DFT results

[PBEsol] orthorhombic PtIrPr [Imma], -1% uniaxial strain along [100]: N(E) within ~0.2 eV of E_F = 2.535 states/eV per atom, spin polarisation in the vicinity of the Fermi level = 71.89 %, largest atomic spin magnetic moment = 1.994 Bohr magnetons, ΔE vs. the undeformed cell = 1.340 meV per atom, longitudinal stress in uniaxial tension (+) or compression (−) = -2.362 GPa
[HSE12] rhombohedral AlTi2C [R3m]: N(E) within ~0.2 eV of E_F = 0.211 states/eV per atom, average band velocity magnitude at E_F = 6.310 10⁵ m/s
[LAK] hexagonal Ge [P-62m]: N(E) within ~0.2 eV of E_F = 0.459 states/eV per atom
[r2SCAN] AuBiTe2 [R-3m], on the lattice of InBiTe2: N(E) within ~0.2 eV of E_F = 0.396 states/eV per atom, average band velocity magnitude at E_F = 6.038 10⁵ m/s
[r2SCAN] tetragonal Zn4Pt3Rh [P4/mmm], +4.5% shear strain between [100] and [001]: N(E) within ~0.2 eV of E_F = 0.196 states/eV per atom, ΔE vs. the undeformed cell = 9.189 meV per atom, shear component of the stress tensor = 4.714 GPa
[rVV10] SnSe [P63mc], on the lattice of GeSe: N(E) within ~0.2 eV of E_F = 0.262 states/eV per atom
[optB86b-vdW] Co2Pt2CuAl [P4mm]: N(E) within ~0.2 eV of E_F = 0.845 states/eV per atom, spin polarisation in the vicinity of the Fermi level = -44.73 %, largest atomic spin magnetic moment = 1.894 Bohr magnetons
[WC] AuSn [I4/mmm]: N(E) within ~0.2 eV of E_F = 0.448 states/eV per atom
[PBEsol] rhombohedral ordered W0.2Mo0.8 [R-3m]: N(E) within ~0.2 eV of E_F = 0.569 states/eV per atom
[WC] orthorhombic Ag3Pd5 [Cmmm]: N(E) within ~0.2 eV of E_F = 0.853 states/eV per atom
[r²SCAN+rVV10] cubic ZnIrHfMg [F-43m], on the lattice of MgTiIrZn: N(E) within ~0.2 eV of E_F = 0.487 states/eV per atom, average band velocity magnitude at E_F = 5.257 10⁵ m/s
[AM05] NbPt4 [I4/m]: N(E) within ~0.2 eV of E_F = 1.058 states/eV per atom
[r²SCAN+D4] In2AlAs2N [Imm2]: N(E) within ~0.2 eV of E_F = 0.051 states/eV per atom
[HSE06] MgZrNi2 [Fm-3m], +0.75% shear strain between [001] and [110]: N(E) within ~0.2 eV of E_F = 0.534 states/eV per atom, average band velocity magnitude at E_F = 6.219 10⁵ m/s, ΔE vs. the undeformed cell = 0.139 meV per atom, shear component of the stress tensor = 0.424 GPa
[HSE12s] tetragonal Zn2PdNiAs2 [P-4m2], -1.5% uniaxial strain along [100]: N(E) within ~0.2 eV of E_F = 0.231 states/eV per atom, ΔE vs. the undeformed cell = 0.762 meV per atom, longitudinal stress in uniaxial tension (+) or compression (−) = -0.975 GPa
[HSE06] tetragonal Mn2ErSi2 [I4/mmm]: N(E) within ~0.2 eV of E_F = 1.009 states/eV per atom, spin polarisation in the vicinity of the Fermi level = -78.77 %, largest atomic spin magnetic moment = 4.006 Bohr magnetons; vs experiment: ordered moment = 8.9 μB (for Er)